Computed values

We ran LAK on r2SCAN geometries on an In atom (bonded to 5 O; to 6 O without the defect; 2.23 Å from the defect) at an O vacancy (charge +2; the missing O was bonded to 3 In and 1 Zn; nearest metals In at 2.2 Å, In at 2.4 Å, In at 2.8 Å, In at 3.3 Å and Zn at 3.5 Å) in amorphous InGaZnO4 of low density (5.53 g/cm³) (remark: such values missed their lab check, which had only other elements; a learned potential made the glass; includes a lasting rearrangement of the glass) and found that its quadrupole coupling constant C_Q of ¹¹⁵In is 373 MHz.